First-principles data

Calculations on Ti2HgBr4 (C2/m, No. 12) with rev-vdW-DF2 yield an atomic volume of 27.9 Å³/atom.
Calculations on BaMgIn3 (I-4m2) (+1.5% uniaxial strain along [100]) with DFT-PBEsol yield an atomic volume of 28.5 Å³/atom.